DFT results

Task: estimate the HSE06 on r2SCAN geometries result for an O atom (bonded to 2 In and 1 Ga at 1.81 to 2.15 Å) in amorphous InGaZnO4 with a low mass density of 4.75 g cm⁻³ (melt-quench model no. 7, without defects) (remark: such values missed their lab check; a learned potential made the glass).
Answer: ¹⁷O QCC (C_Q) -4.27 MHz